According to DFT-PBEsol, hexagonal CsRbSe4Y2 in P-6m2 has a C13 of 22.75 GPa, a C33 of 72.74 GPa, a C44 of 23.74 GPa, a Poisson's ratio νH in the Hill approximation of 0.250, an aggregate compressional wave velocity VP of 3.785 km/s and a shear sound speed (polycrystalline) of 2.185 km/s.